Simulation summary

* PdO2 (Pnnm), temperature: 600, bands: hse06, doping: 21: Boltzmann transport at a constant relaxation time (r2SCAN's bands fitted to HSE06's, with spin-orbit coupling) Seebeck coefficient with 10²¹ holes per cm³ at 600 K from the bands alone 225 μV/K, conductivity mass with 10²¹ holes per cm³ at 600 K 2.50 mₑ, complexity factor with 10²¹ holes per cm³ at 600 K 3.7, peak power factor with holes at 600 K for 10 fs 57.1 μW/(cm K²), peak power factor with holes at 600 K for 10 fs along the best axis 88.7 μW/(cm K²), ratio of the best axis's peak power factor with holes at 600 K to the worst axis's at that doping 2.2
* Li₃Ti₅Co₃Ni₂Ge₅ (I4̄m2), temperature: 600, bands: hse06, doping: 21: Boltzmann transport at a constant relaxation time (r2SCAN's bands fitted to HSE06's, with spin-orbit coupling) Seebeck coefficient with 10²¹ holes per cm³ at 600 K from the bands alone 234 μV/K, conductivity mass with 10²¹ holes per cm³ at 600 K 2.79 mₑ, complexity factor with 10²¹ holes per cm³ at 600 K 3.5, peak power factor with holes at 600 K for 10 fs 55.3 μW/(cm K²), peak power factor with holes at 600 K for 10 fs along the best axis 70.4 μW/(cm K²), ratio of the best axis's peak power factor with holes at 600 K to the worst axis's at that doping 2.8
* Cs₂NiTe₂ (Cmmm), temperature: 600, bands: hse06, doping: 21: Boltzmann transport at a constant relaxation time (r2SCAN's bands fitted to HSE06's, with spin-orbit coupling) Seebeck coefficient with 10²¹ holes per cm³ at 600 K from the bands alone 60 μV/K, conductivity mass with 10²¹ holes per cm³ at 600 K 1.08 mₑ, complexity factor with 10²¹ holes per cm³ at 600 K 0.9, peak power factor with holes at 600 K for 10 fs 15.3 μW/(cm K²), peak power factor with holes at 600 K for 10 fs along the best axis 26.3 μW/(cm K²), ratio of the best axis's peak power factor with holes at 600 K to the worst axis's at that doping 11.3
* Mg2NiO4 (Imma), temperature: 600, bands: hse06, doping: 21: Boltzmann transport at a constant relaxation time (r2SCAN's bands fitted to HSE06's, with spin-orbit coupling) Seebeck coefficient with 10²¹ holes per cm³ at 600 K from the bands alone 213 μV/K, conductivity mass with 10²¹ holes per cm³ at 600 K 3.13 mₑ, complexity factor with 10²¹ holes per cm³ at 600 K 2.3, peak power factor with holes at 600 K for 10 fs 40.9 μW/(cm K²), peak power factor with holes at 600 K for 10 fs along the best axis 98.6 μW/(cm K²), ratio of the best axis's peak power factor with holes at 600 K to the worst axis's at that doping 7.2